When C2H4 adsorbed on bare Cu(100) (coverage 0.99 per nm², intact) is calculated with r2SCAN+rVV10, the q_ads (Bader, net) is -0.06 e and the change in work function on adsorption (ΔΦ) is -0.49 eV.
When CH3C(CH2)(CH3)NH2(ads) on Pt(111) is calculated with rev-vdW-DF2, the total net Bader charge summed over the adsorbate atoms is 0.23 e, the ΔΦ upon adsorption (1 adsorbate per 1.29 nm²) is -1.26 eV and the maximum harmonic vibrational wavenumber of the adsorbate is 3368 cm^-1.
When GaN(0001) with NH2 on three of every four top Ga atoms and NH3 on the fourth, with adsorbed TaCl5 (not dissociated, surface concentration 0.95E14 cm-2) is calculated with r2SCAN+rVV10 (remark: the slab has an unscreened polarization field), the q_ads (Bader, net) is -0.13 e and the shift in the local vacuum level above the surface upon adsorption is 1.11 eV.
When atomic Cl adsorbed on Si-terminated C54-TiSi2(111) precovered with 15.4 F per nm² (1.36 nm² surface supercell) is calculated with rev-vdW-DF2 (remark: the surface itself rearranges; the layer rearranges into a lower form than its reference; the layer has a lower arrangement that the search missed; may include a further rebuilding of the surface), the total net Bader charge summed over the adsorbate atoms is -0.69 e, the ΔΦ_ads is 0.05 eV and the maximum harmonic vibrational wavenumber of the adsorbate is 330 cm^-1.
We ran rev-vdW-DF2 on Cl adatom on Rh(111) precovered with 9.9 AlCl per nm² (1.01 nm² surface supercell) (remark: the layer rearranges into a higher form than its reference, and a lower one may exist) and found that its total net Bader charge summed over the adsorbate atoms is -0.37 e, its ΔΦ_ads is 0.22 eV and its maximum harmonic vibrational wavenumber of the adsorbate is 241 cm^-1.
We ran rev-vdW-DF2 on Al(C2H5)3 adsorbed on Al/Co-terminated CoAl(110) precovered with 4.4 CO per nm² (0.91 nm² cell) (remark: a bond is so stretched that an adsorbate may be little more than its pieces; a pose with a barely broken bond is lower; an adsorbed state may be short-lived; it may split as it lands) and found that its total net Bader charge summed over the adsorbate atoms is 0.32 e, its ΔΦ_ads is -0.61 eV and its maximum harmonic vibrational wavenumber of the adsorbate is 3039 cm^-1.
We ran rev-vdW-DF2 on WO adsorbed on Si-terminated tetragonal WSi2(112) precovered with 16.9 Si per nm² (1.24 nm² cell) (remark: the surface itself rearranges; the layer rearranges into a lower form than its reference) and found that its total net Bader charge summed over the adsorbate atoms is -0.82 e, its ΔΦ_ads is 0.09 eV and its maximum harmonic vibrational wavenumber of the adsorbate is 607 cm^-1.
We ran rev-vdW-DF2 on MoO2Br2 adsorbed on Si-terminated Mo3Si(110) precovered with 8.9 Si per nm² (1.35 nm² cell) and found that its total net Bader charge summed over the adsorbate atoms is -2.58 e, its ΔΦ_ads is 0.23 eV and its maximum harmonic vibrational wavenumber of the adsorbate is 658 cm^-1.
We ran rev-vdW-DF2 on CH3CHCHC adsorbed on Al/Ru-terminated RuAl(110) and found that its total net Bader charge summed over the adsorbate atoms is -0.74 e, its ΔΦ upon adsorption (1 adsorbate per 1.01 nm²) is -0.49 eV and its maximum harmonic vibrational wavenumber of the adsorbate is 3024 cm^-1.
We ran r2SCAN+rVV10 on PH3 on (111)-oriented diamond with a single hydrogen atom bonded to every surface carbon (not dissociated, surface concentration 1.14E14 cm-2) and found that its q_ads (Bader, net) is -0.01 e and its shift in the local vacuum level above the surface upon adsorption is -0.05 eV.
When EtOH adsorbed on Ge(111), with one H on each top Ge atom (not dissociated, surface concentration 0.80E14 cm-2) is calculated with r2SCAN+rVV10, the q_ads (Bader, net) is -0.02 e and the shift in the local vacuum level above the surface upon adsorption is 0.01 eV.
We ran r2SCAN+rVV10 on EtSH adsorbed on bare amorphous HfO2 (not dissociated, surface concentration 0.84E14 cm-2) (remark: one small patch, and a learned potential made the glass; at best metastable, as a reacted form is lower in r2SCAN+rVV10) and found that its q_ads (Bader, net) is 0.07 e and its shift in the local vacuum level above the surface upon adsorption is -0.51 eV.
When CH2CH2I on CO-precovered Ru(0001) (9.8 CO/nm²) (1.02 nm² surface supercell) is calculated with rev-vdW-DF2 (remark: an adsorbed state may be short-lived), the total net Bader charge summed over the adsorbate atoms is 0.15 e, the ΔΦ_ads is -0.79 eV and the maximum harmonic vibrational wavenumber of the adsorbate is 3075 cm^-1.
We ran r2SCAN+rVV10 on SiMe3(NHSiMe3) adsorbed on θ-TaN(0001), with a full layer of NH in the places of the next N (not dissociated, surface concentration 1.12E14 cm-2) (remark: an idealized termination) and found that its q_ads (Bader, net) is -0.01 e and its change in work function on adsorption (ΔΦ) is 0.21 eV.
We ran rev-vdW-DF2 on an atom of carbon bound to the silicon-terminated (10-12) face of NbSi2 already covered with 11.7 oxygen atoms per square nanometer (1.53 nm² surface supercell) (remark: the surface itself rearranges; the layer has a lower arrangement that the search missed; may include a further rebuilding of the surface) and found that its total net Bader charge summed over the adsorbate atoms is -2.00 e, its ΔΦ_ads is 0.14 eV and its maximum harmonic vibrational wavenumber of the adsorbate is 761 cm^-1.
We ran r2SCAN+rVV10 on SiH3(NiPr2) adsorbed on Si0.5Ge0.5(100), with OH on each dimer's Si and H on its Ge, on alternate sides of the row (coverage 0.82 per nm², intact) (remark: one random arrangement of the alloy) and found that its q_ads (Bader, net) is 0.06 e and its shift in the local vacuum level above the surface upon adsorption is -0.36 eV.
We ran r2SCAN+rVV10 on hexafluorobutadiene adsorbed on fluorinated bixbyite Y2O3(111), with 3.1 bridging F per nm² (not dissociated, surface concentration 0.52E14 cm-2) (remark: at best metastable, as a reacted form is lower in r2SCAN+rVV10) and found that its q_ads (Bader, net) is -0.31 e and its shift in the local vacuum level above the surface upon adsorption is 0.57 eV.
We ran rev-vdW-DF2 on Ir(cyclo[CH2CH2CHCHCH2CHCHCH])(C2H5C5H4) adsorbed on Ir(100) (remark: an adsorbate's ring lies on the surface, and has nearly left its metal) and found that its total net Bader charge summed over the adsorbate atoms is -0.10 e, its ΔΦ upon adsorption (1 adsorbate per 1.86 nm²) is -1.23 eV and its maximum harmonic vibrational wavenumber of the adsorbate is 3035 cm^-1.
When adsorbed CF2 on amorphous Ta2O5 at an OH coverage of 4.7 groups per nm² (not dissociated, surface concentration 0.79E14 cm-2) is calculated with r2SCAN+rVV10 (remark: one small patch, and a learned potential made the glass; the surface is metastable, as it has a lower form; at best metastable, as a reacted form is lower in r2SCAN+rVV10; a bond of the surface opens), the q_ads (Bader, net) is 0.09 e and the shift in the local vacuum level above the surface upon adsorption is 0.07 eV.
We ran rev-vdW-DF2 on Al(C2H5)3 on Al/Sc-terminated Al3Sc(111) with 6.9 preadsorbed Br atoms/nm² (1.16 nm² surface supercell) and found that its total net Bader charge summed over the adsorbate atoms is -0.03 e, its ΔΦ_ads is 0.14 eV and its maximum harmonic vibrational wavenumber of the adsorbate is 2991 cm^-1.
We ran rev-vdW-DF2 on Si3H8 adsorbed on Si-terminated PtSi(011) (axes b < a < c) precovered with 3.8 CH2CHCH2 per nm² (1.58 nm² surface supercell) and found that its total net Bader charge summed over the adsorbate atoms is -0.01 e, its ΔΦ_ads is 0.03 eV and its maximum harmonic vibrational wavenumber of the adsorbate is 2168 cm^-1.
We ran rev-vdW-DF2 on CHN(CH)CH2CH2N adsorbed on Co/Si-terminated CoSi2(110) and found that its total net Bader charge summed over the adsorbate atoms is -2.85 e, its ΔΦ upon adsorption (1 adsorbate per 1.21 nm²) is -0.85 eV and its maximum harmonic vibrational wavenumber of the adsorbate is 3011 cm^-1.
When AlH(CH3)2 on Al-terminated Al3Ti(110) with 15.0 F atoms per nm² preadsorbed (1.4 nm² surface supercell) is calculated with rev-vdW-DF2 (remark: the surface itself rearranges; an adsorbed state may be short-lived; the layer has a lower arrangement that the search missed; may include a further rebuilding of the surface), the total net Bader charge summed over the adsorbate atoms is 0.11 e, the ΔΦ_ads is -0.04 eV and the maximum harmonic vibrational wavenumber of the adsorbate is 3037 cm^-1.
When Mo((CH3)3CN)2Cl2 adsorbed on Mo(110) precovered with 9.1 CO per nm² (1.75 nm² surface supercell) is calculated with rev-vdW-DF2 (remark: the surface itself rearranges; the layer rearranges into a higher form than its reference, and a lower one may exist; it may split as it lands; a ligand has nearly left the adsorbed molecule), the total net Bader charge summed over the adsorbate atoms is -1.18 e, the ΔΦ_ads is -1.03 eV and the maximum harmonic vibrational wavenumber of the adsorbate is 3090 cm^-1.